When the reaction C11H19O2* + H2O → Hthd + OH* at a full inhibitor layer of 2,2,6,6-tetramethyl-3,5-heptanedione (enol) (bound by Hthd + NH2* → C11H19O2* + NH3; 1.7 per nm²) on amorphous Si3N4 surface with 4.3 NH2 nm⁻² and 4.3 NH nm⁻² (1.16 nm² surface unit cell) is calculated with ωB97M-V//r2SCAN+rVV10 (remark: r2SCAN+rVV10 missed its lab check on layers' densities and losses; crowded by its periodic images; its edge-sharing tetrahedra may be unusually reactive; one patch of a glass that a learned potential made; the slab has a lower form), the activation energy from the adsorbed state is 1.14 eV. We ran rev-vdW-DF2//r2SCAN+rVV10 on the reaction [C4H9S]* + MoOF4 → F* + [C4H9S]MoOF3* at a full inhibitor layer of butanethiol (bound by BuSH → C4H9S* + ½ H2; 6.1 per nm²) on bare W(110) slab (1.48 nm² surface unit cell) (remark: not checked against measurements) and found that its ΔE_rxn (separated reactants → adsorbed products) is -0.90 eV. When the reaction [C2H5O]* + Hf(MeCp)2Me(OMe) → Me* + [C2H5O]Hf(MeCp)2(OMe) (Hf(MeCp)2Me(OMe) = methoxo(methyl)bis(methylcyclopentadienyl)hafnium) at a full inhibitor layer of ethanol (bound by EtOH + OH* → C2H5O* + H2O; 5.9 per nm²) on amorphous HfO2 with 6.7 OH/nm² (1.19 nm² surface unit cell) is calculated with optB88-vdW//r2SCAN+rVV10 (remark: not checked against measurements; a higher saddle may lie on the way; one patch of a glass that a learned potential made), the transition-state energy relative to the separated reactants is 2.46 eV and the activation energy from the adsorbed state is 3.60 eV. We ran transition-state theory on optB88-vdW//r2SCAN+rVV10 on RuO4 adsorbed on a full inhibitor layer of isopropanol (bound by iPrOH → C3H7O* + ½ H2; 3.4 per nm²), less one molecule per cell, on bare Cu(111) slab (at a gas pressure of 10 Pa, in a 1.48 nm² simulation cell) (remark: not checked against measurements; the inhibitors move aside, over an unknown barrier; with estimated vibrations) and found that its base-10 logarithm of the equilibrium fractional coverage of the intact adsorbate at 250 °C, without reactions is 0.0. When the reaction HfCp(NMe2)3 → C11H22HfN3* + H* (by C-H scission; HfCp(NMe2)3 = (cyclopentadienyl)tris(dimethylamido)hafnium) at a full inhibitor layer of (dimethylamino)trimethylsilane (bound by SiMe3(NMe2) → SiC5H14N* + ½ H2; 1.9 per nm²) on bare Ru(0001) slab (1.57 nm² surface unit cell) is calculated with rev-vdW-DF2//r2SCAN+rVV10 (remark: not checked against measurements; an unconfirmed saddle; the inhibitors move aside, over an unknown barrier), the activation energy from the adsorbed state is 1.30 eV. When the reaction Ru(EtCp)* + H2 → RuH* + EtCpH on methylated amorphous SiO2 (a model of SiOCH), with 2.8 Si-CH3 and 1.4 OH per nm², carrying the product of O-H* + Ru(EtCp)(NC4H4) → O-Ru(EtCp)* + pyrrole (at a gas pressure of 10 Pa, in a 1.45 nm² simulation cell) is calculated with transition-state theory on optB88-vdW//r2SCAN+rVV10 (remark: not checked against measurements; from a constrained structure, not a true saddle; one patch of a glass that a learned potential made; the reference surface relaxed to a lower form; the slab may have a lower form; with estimated vibrations), the log10 of the probability of reaction per gas-surface collision at 250 °C is -30.1. When Mo(CO)6 adsorbed on a full inhibitor layer of trichloro(propyl)silane (bound by Si(nPr)Cl3 → SiC3H7Cl2* + Cl*; 1.7 per nm²), less one molecule per cell, on pristine TiN(100) (at a gas pressure of 10 Pa, in a 1.78 nm² simulation cell) is calculated with transition-state theory on r2SCAN+rVV10 (remark: not checked against measurements; its electronic state is in doubt; with estimated vibrations), the base-10 logarithm of the equilibrium fractional coverage of the intact adsorbate at 250 °C, without reactions is -2.1. We ran rev-vdW-DF2//r2SCAN+rVV10 on the reaction [C4H9S]* + Hf(NMe2)4 → NMe2* + [C4H9S]Hf(NMe2)3 (Hf(NMe2)4 = tetrakis(dimethylamido)hafnium) at a full inhibitor layer of butanethiol (bound by BuSH → C4H9S* + H*; 4.4 per nm²), less one molecule per cell, on unpassivated (010)-oriented NiSi (Pnma axes, with b the smallest lattice constant) (1.13 nm² surface unit cell) (remark: not checked against measurements; from a constrained structure, not a true saddle; the reference layer relaxed to a lower form; the slab has a lower form) and found that its transition-state energy relative to the separated reactants is 1.69 eV. When the reaction Ru(chd)(CO)3 → Ru(chd)(CO)2* + CO* (Ru(chd)(CO)3 = tricarbonyl(1,3-cyclohexadiene)ruthenium) on OH-terminated disordered RuO2 layer on Ru(0001) at 3.8 OH/nm², modelling native ruthenium oxide (1.57 nm² surface unit cell) is calculated with optB88-vdW//r2SCAN+rVV10 (remark: r2SCAN+rVV10 missed its lab check on barriers; its electronic state is in doubt; one patch of a glass that a learned potential made), the transition-state energy relative to the separated reactants is -0.17 eV. When the reaction Ru(tmm)(CO)3 → Ru(tmm)(CO)2* + CO (Ru(tmm)(CO)3 = tricarbonyl(trimethylenemethane)ruthenium) on hydroxylated hexagonal La2O3(0001), with 10.0 OH per nm² (1.20 nm² cell, gas at 10 Pa) is calculated with transition-state theory on rev-vdW-DF2//r2SCAN+rVV10 (remark: this method missed its lab check on sticking probabilities; a lower path may exist; includes a rearrangement of the surface; other bonds change too; the slab has a lower form; the surface has many forms, and lower ones may exist; with estimated vibrations), the log10 of the rate constant from the adsorbed state in s⁻¹ at 250 °C is -3.2. We ran transition-state theory on rev-vdW-DF2//r2SCAN+rVV10 on the reaction CH3S* → CH3* + S* at a full inhibitor layer of methanethiol (bound by MeSH → CH3S* + ½ H2; 7.8 per nm²) on bare Mo(110) slab (1.54 nm² surface unit cell) (remark: r2SCAN+rVV10 missed its lab check on layers' densities and losses; the product can fall back, so it assumes a further step that takes 1 s; the products may lie far above their lowest places; with estimated vibrations) and found that its log10 of the site-normalized net reaction rate in s⁻¹ at 150 °C, with competing channels neglected is 2.9, its log10 of the site-normalized net reaction rate in s⁻¹ at 250 °C, with competing channels neglected is 2.2 and its log10 of the site-normalized net reaction rate in s⁻¹ at 350 °C, with competing channels neglected is 1.8. When the reaction Si-H* + MoCl5 → Si-Cl* + MoHCl4 on H/Si(110) (1 H on each first-layer Si) (at a gas pressure of 10 Pa, in a 1.25 nm² simulation cell) is calculated with transition-state theory on HSE06-D3(BJ)//r2SCAN+rVV10 (remark: r2SCAN+rVV10 missed its lab check on sticking probabilities; its electronic state is in doubt), the log10 of the rate constant from the adsorbed state in s⁻¹ at 250 °C is 4.3. We ran r2SCAN+rVV10 on the reaction O-H* + Ru(tmm)(CO)3 → O-Ru(CO)3(tmm·H)* (Ru(tmm)(CO)3 = tricarbonyl(trimethylenemethane)ruthenium) on GaN(0001) with 3/4 ML OH and 1/4 ML H2O on the top-layer Ga atoms (1.05 nm² surface unit cell) (remark: not checked against measurements; includes a surface proton's move; other bonds change too; the polar slab has an unscreened field; the slab has a lower form) and found that its energy of the adsorbed products relative to the separated reactants, with surface annealing is -0.01 eV. When the reaction O-[C5H13O2Si]* + HfCl4 → O-HfCl3* + [C5H13O2Si]Cl* at a full inhibitor layer of trimethoxy(propyl)silane (bound by Si(nPr)(OMe)3 + H* → SiC5H13O2* + CH4O; 2.0 per nm²) on amorphous TiO2 with 4.1 OH/nm² (at a gas pressure of 10 Pa, in a 1.46 nm² simulation cell) is calculated with transition-state theory on r2SCAN+rVV10 (remark: not checked against measurements; from a constrained structure, not a true saddle; one patch of a glass that a learned potential made; the product can fall back, so it assumes a further step that takes 1 s; the top may be a constrained point on the way into the layer; with estimated vibrations), the log10 of the site-normalized net reaction rate in s⁻¹ at 250 °C, with competing channels neglected is -9.0 and the log10 of the site-normalized net reaction rate in s⁻¹ at 350 °C, with competing channels neglected is -9.1. When H2 adsorbed on amorphous MoO3 (OH coverage 4.1 nm⁻²) as native molybdenum oxide, functionalized via O-H* + MoO2Br2 → O-MoO2Br* + HBr (1.46 nm² surface unit cell) is calculated with rev-vdW-DF2//r2SCAN+rVV10 (remark: not checked against measurements; one patch of a glass that a learned potential made; the precursor's own reaction is doubtful), the molecular ΔE_ads (negative for binding) is -0.07 eV.